La2YLuO6(010) surface (space group Cm), 3.8 Å thick
functional: DFT (PBE)
conduction band minimum below the vacuum level: 1.67 eV